Simulation summary

[harmonic transition-state theory on RPBE//rev-vdW-DF2] the reaction Al(CH3)2Cl* → Al(CH3)2* + Cl* on Al-terminated RuAl(100) precovered with 13.0 F per nm², 1.07 nm² cell (remark: the layer rearranges into a higher form than its reference, and a lower one may exist; any barrier to entering the layer is left out; may be too fast, as any rise to the separated fragments isn't counted): log10(sr) at 300 °C, with sr the reactive sticking coefficient without blocking by the layer = -7.7
[HSE06-D3(BJ)//r²SCAN+rVV10] hydroxylated monoclinic ZrO2(-111), with 4.5 bridging OH per nm², reaction O-H* + Zr(MeCp)2Me(OMe) → O-Zr(MeCp)2(OMe)* + CH4 (first ligand exchange), 1.33 nm² cell (remark: r2SCAN+rVV10 missed its lab check on barriers): energy barrier relative to the adsorbed reactants = 0.70 eV, energy of the activated complex with the isolated reactants taken as zero = -1.35 eV, reverse energy barrier from the product state before desorption = 1.97 eV, overall barrier for reaction and desorption, taken as the largest uphill energy difference from any earlier to any later state = 0.70 eV
[HSE06-D3(BJ)//r²SCAN+rVV10] low-cristobalite SiO₂(101) with 4.9 single silanol groups per square nanometre, reaction O-VOCl2* + NH3 → O-VOCl(NH2)* + HCl (co-reactant's ligand exchange; following O-H* + VOCl3 → O-VOCl2* + HCl; the grafted V is bonded to one O of the surface), lateral cell area of 1.63 nm² (remark: not checked against measurements): adsorption energy before reaction (negative if bound) = -0.88 eV, reaction energy from separated reactants to separated products = 0.50 eV, reaction energy at the most stable site found, from separated reactants to separated products = 0.35 eV, ΔE_rxn from the separated reactants to the adsorbed products, prior to desorption = -0.01 eV, product desorption energy = 0.51 eV
[rev-vdW-DF2] Si/Ti-terminated Ti₅Si₃(0001) with one Ti atom 5.1 Å below the surface replaced by Mg: vertical position of Mg above the clean surface's outermost atoms = -5.09 angstrom, off-site displacement of Mg = 0.10 angstrom, nearest-neighbor Mg–Si distance = 2.61 angstrom, nearest-neighbor Mg–Ti distance = 3.11 angstrom, q_Bader(Mg) = 1.43 e, maximum host-atom displacement Δr_max = 0.17 angstrom
[PBEsol on HSE06 geometries] 2H-AlN, Sr atom occupying an Al lattice site, charge +1, spin 1, about Cs symmetry, nucleus: Sr with 5 N at 2.28 to 2.90 Å, part of the defect, 2.3 Å from the atom with the most spin (remark: the isotropic part lacks core polarization): strontium-87 Fermi-contact hyperfine coupling = 14.1 MHz, axial hyperfine constant b(⁸⁷Sr) (with A∥ = a + 2b) = -4.66 MHz
[r²SCAN + one-dimensional multiphonon theory with HSE06 coupling] cubic diamond (C), Ge on a lattice site complexed with Mg on a lattice site, N↑ − N↓ equivalent to 0 μB at q = 0 and 1 μB at q = -1 (remark: it has rearranged away from the named sites; the carrier changes its orbital on the way; from an extrapolated curve; such values missed their lab check badly, and real capture can be far faster): electron-capture cross section of the 0 charge state at room temperature, direct multiphonon process = 1.8e-18 cm²
[r²SCAN] melt-quenched amorphous InGaZnO₄ (quench rate 3 K/ps), O atom (bonded to 1 In, 1 Ga and 1 Zn; 3.83 Å from the defect) at an O vacancy with one H 3.7 Å away (charge -1; as H on metal; the missing O was bonded to 1 In, 1 Ga and 2 Zn; the metals nearest to the vacant site are Ga at 1.2 Å, Ga at 1.7 Å, Ga at 2.8 Å, Zn at 3.0 Å and In at 3.3 Å) (remark: such values missed their lab check; a learned potential made the glass; it may ionize in a larger cell; metals trap two of the electrons, and in HSE06 such forms are almost never as stable as charge +1): nuclear quadrupole coupling constant C_Q of ¹⁷O = 4.99 MHz, asymmetry parameter η of the electric field gradient tensor = 0.52
[PBEsol on HSE06 geometries] monoclinic HfO2 (P21/c), Mg on Hf's site next to S on O's site, charge +1, spin 1/2, on the O site with 3 Hf at a mean 2.08 Å, about C1 symmetry, nucleus: O with 3 Hf at 2.06 to 2.16 Å, 2.57 Å from the atom with the most spin (remark: this charge is never the stable one): ¹⁷O isotropic hyperfine coupling constant = -20.8 MHz, ¹⁷O anisotropic hfi parameter (A∥ − a)/2 = -15.0 MHz, ¹⁷O CQ = 1.17 MHz, spin density integrated over the atom's Voronoi cell = 0.098 electrons
[r²SCAN] Zn at the fcc Rh Σ9 (221)[11̄0] symmetric tilt GB, 0.87 nm² per solute atom (remark: this method missed its lab check): impurity segregation energy from substitutional solution in bulk rhodium, energetically most favourable site (negative if bound) = -0.10 eV
[HSE06-D3(BJ)//r²SCAN+rVV10] ScF3(100) at its sixfold site, reaction Sc(HCOO)2* + F* → Sc vacancy + ScF(HCOO)2(g) at a top Sc atom (originally bonded to 6 F), 1.62 nm² cell (remark: not checked against measurements; includes a rearrangement of the surface; the vacancy's form may be peculiar to r2SCAN+rVV10): energy change on desorption of the etch product = 5.41 eV
[r²SCAN] amorphous In-Ga oxide (In:Ga = 1:5), Ga atom (bonded to 5 O; to 4 O without the defect; 3.28 Å from the defect) at an O vacancy (charge +2; the missing O was bonded to 3 Ga; nearest metals Ga at 1.7 Å, Ga at 2.1 Å, Ga at 2.2 Å, Ga at 2.5 Å and Ga at 3.3 Å) (remark: not checked against measurements; a learned potential made the glass; without the cell's charged background, about 0.2 eV higher per unit of positive charge; with the core hole its sign may differ): initial-state Ga 1s core-level binding energy shift relative to the Ga average in the defect-free film = -0.13 eV, Ga 1s BE shift (initial state only, same atom, defective minus pristine) = 0.01 eV
[GGA-PBEsol] Co (Fm3̄m), Al impurity on the (111) surface, unreconstructed vicinal (332) surface, close-packed B-type steps (triangular microfacet), terrace width 11.3 Å, one Al per 7.3 Å of step length, relative to Al substituting for a surface Co atom at the terrace center (remark: not checked against measurements): site energy of the solute embedded in the step edge in place of one cobalt atom = -0.09 eV, substitutional site energy at a surface-layer Co position at the step bottom = 0.47 eV, site energy of the solute adsorbed at the step, with a bulk reservoir for the extra cobalt atom = 0.38 eV, site energy of the solute adsorbed on the terrace, with a bulk reservoir for the extra cobalt atom = 1.17 eV
[HSE] oxygen vacancy in amorphous mixed In–W oxide, metal ratio In:W = 14:1 (remark: a learned potential made the glass; not checked against measurements): site-to-site spread (SD) of the lowest single-jump vacancy barrier, q = +2 = 0.31 eV
[ωB97X-D3(BJ)] gas-phase oxidative addition of PH₃ to the acetylacetonate complex Rh(C₂H₄)₂(acac), yielding RhH(C₂H₄)₂(acac)(PH₂), acac: acetylacetonate: phosphorus–hydrogen distance across the broken bond in the product = 2.67 angstrom, P–H Mayer bond order in the product (broken bond) = 0.03, length of the new rhodium–phosphorus bond in the reaction product = 2.30 angstrom, MBO(Rh–P) for the new bond in the product = 1.06, length of the new rhodium–hydrogen bond in the reaction product = 1.55 angstrom, MBO(Rh–H) for the new bond in the product = 0.74
[DD-r²SCAN + one-dimensional multiphonon theory with HSE06 coupling] MgO (Fm3̄m), Co atom occupying a Mg lattice site, total magnetization (μB): 0 for q = +1, 1 for q = 0, metastable minimum for q = 0 (remark: the spin is unsure; a lower electronic state was found; a real capture probably passes through an excited state; other routes probably dominate; depends on where the coupling is taken; such values missed their lab check badly, and real capture can be far faster): direct NMP hole capture cross section, 300 K, charge state 0 = 4.9e-22 cm²
[HSE06 ΔSCF on r²SCAN+rVV10 geometries] clean GaN(101̄0) surface, surface N atom (bonded to 3 Ga, and to C of the adsorbate; level with the adsorbate-free surface's top heavy atom; one of 2 alike) beside intact adsorbed hexafluorobutadiene, at a coverage of 1.01/nm² (remark: its lab check passed, but had no case like this): BE(N 1s) relative to E_vac of the surface prior to adsorption (single-line experimental calibration) = 402.60 eV, N 1s relative binding energy (substrate line set to zero) = 0.81 eV
[r²SCAN-D4/SMD//B3LYP-D4] the aqueous cleavage of the Si-N bond of Si(NHSiH3)2(NH2)-NHSiH3 (a cluster model of silicon nitride) by HO2⁻ (keeping its O-O bond), 3 further explicit waters, etchant at 1 mol/L, associative path (remark: this method missed its lab check): complexation free energy at 25 °C (reactant complex minus separated reactants) = -0.3 kJ mol⁻¹, relative Gibbs energy of TS1 (Si-O formation, 25 °C, separated reactants taken as zero) = 36.0 kJ mol⁻¹, free-energy difference at 25 °C (first intermediate, an adduct, minus separated reactants) = 20.8 kJ mol⁻¹, ΔG‡(TS2, H transfer) measured from the separated reactants at 25 °C = 36.1 kJ mol⁻¹, Gibbs free energy change from the separated reactants to the second intermediate, an adduct, at 25 °C = 37.7 kJ mol⁻¹, TS3 free energy vs. free reactants (Si-N bond rupture, 25 °C) = 43.7 kJ mol⁻¹
[ωB97M-V/C-PCM//B3LYP-D4] the aqueous oxidation of the Si-Si bond of SiF3-SiH2F (a cluster model of silicon) by H2O2, 3 further explicit waters, etchant at 1 mol/L, multistep oxidation (remark: this method missed its lab check): G_rel of the product complex (25 °C, reference: infinitely separated reactants) = -559.3 kJ mol⁻¹
[HSE] Al2O3 on Al0.25Ga0.75N(0001), O atom (bonded to 2 Al at 1.82 to 1.83 Å and 1 Ga at 1.95 Å; 2.5 Å from the defect's centre; 1.0 Å into the amorphous Al2O3 from the interface at the Ga face (0001) of Al0.25Ga0.75N) at an O vacancy (charge +1; spin moment 1 μB; 3.0 Å into the amorphous Al2O3 from the interface at the Ga face (0001) of Al0.25Ga0.75N) in a stack (remark: one small model of the interface; the glass has partly ordered): ground-state intrinsic atomic orbital (IAO) charge on the oxygen atom = -0.84 e
[LAK on r²SCAN geometries] amorphous phase of In-Ga-Zn-O with 3:2:1 cation stoichiometry, In atom (bonded to 6 O; 2.56 Å from the defect) at interstitial H (charge -1; as a hydroxyl; nearest metals Ga at 2.3 Å, In at 2.3 Å, In at 2.6 Å, In at 2.9 Å and Ga at 2.9 Å) (remark: such values missed their lab check, which had only other elements; a learned potential made the glass; it may ionize in a larger cell; metals trap two of the electrons, and in HSE06 such forms are almost never as stable as charge +1; the sign means little, as η is near 1): ¹¹⁵In NMR quadrupolar coupling parameter C_Q = -214 MHz
[r²SCAN+rVV10 on r²SCAN geometries] β-Si₃N₄(0001) surface with 6.0 OH/nm² and 6.0 NH/nm², one impact of a neutral 25 eV Ar atom, incident along the normal, on a line that passes 1.51 Å from H 1.1 Å above the top and 0.44 Å from H 0.5 Å above the top, slab at 0 K, at the moment of the greatest force on the projectile (remark: not checked against measurements; one trajectory, not a mean): E_pot relative to the resting slab plus the isolated projectile = 9.71 eV
[r²SCAN ΔSCF] amorphous phase of In-Ga-Zn-O with 3:1:1 cation stoichiometry, Ga atom (with a share of the trapped electrons; neighbours O at 1.86, 1.93 and 1.93 Å; nearest metal Ga at 2.45 Å; 2.62 Å from the defect) at interstitial H (charge -1; as a hydroxyl; nearest metals Zn at 2.5 Å, In at 2.6 Å, In at 2.6 Å, Ga at 2.6 Å and In at 2.9 Å) (remark: not checked against measurements; a learned potential made the glass; metals trap two of the electrons, and in HSE06 such forms are almost never as stable as charge +1; includes a lasting rearrangement of the glass; without the cell's charged background, about 0.2 eV higher per unit of positive charge): gallium 2p core-level binding energy minus its mean value in the film without defects = -0.48 eV
[ωB97M-V/SMD//B3LYP-D4] the aqueous cleavage of the Hf-O bond of Hf(OH)3-OZr(OH)3 (a cluster model of doped or mixed HfO2) by water, 3 further explicit waters, in pure water, hydrolysis (remark: this method missed its lab check; the change with temperature is unreliable; the metal has fewer neighbors than in many solids, so may react far more easily than its film; the metal may hold too few waters; ωB97M-V's barriers on metals are below measured ones; forms with a further bridge, which can be much lower, were left out): log10 of the Eyring rate constant per bond (s⁻¹) in pure water at 80 °C = 4.6, log10 of the Eyring rate constant per bond (s⁻¹) in pure water at 160 °C = 6.0
[r²SCAN+rVV10 on rescaled rev-vdW-DF2 geometries] single hydrogen atom substituted into the ruthenium lattice 0.7 Å beneath the (101̄0) face, H off-centre in the vacancy, vacancy formation energy included (remark: the same calculation in rev-vdW-DF2 missed its lab check on pure metals): replacement energy of Ru by H, with ½ H₂(g) as the H source and solid Ru as the Ru reservoir = 1.11 eV, solute segregation energy (zero at the corresponding site 4.6 Å deep, negative where this site is more stable) = -1.45 eV